Within DD-RSH-CAM, the V_O defect in alpha-Mo₃Bi₂O₁₂ (site 4e at 0.3 0.03 0.91) (remark: further charges may be stable) is found to have a (2+/1+) defect level above the top of the valence band of 2.57 eV and a (2+/1+) defect level below the bottom of the conduction band of 1.90 eV.